First-principles data

[r²SCAN] cubic perovskite BaNbO3 (Pm-3m), Mn substituting for Nb, 12.5% Mn: density of states within about 0.4 eV of the Fermi energy = 0.237 states/eV per atom, electron spin polarization in an energy window around EF = -21.68 %, largest local magnetic moment (spin contribution) = 4.259 μB
[PBEsol] HfTi2NbN4 (Cmmm): density of states within about 0.4 eV of the Fermi energy = 0.407 states/eV per atom
[HSE06] Y3SeS2 (P-3m1), scandium substitutional on yttrium (next to 6 S), 1 in every 12 substituted: density of states within about 0.4 eV of the Fermi energy = 0.423 states/eV per atom
[HSE06] Ti2NbRu6Al3 (C2/m), neutral aluminum antisite on the titanium site, 24-atom supercell: density of states within about 0.4 eV of the Fermi energy = 0.414 states/eV per atom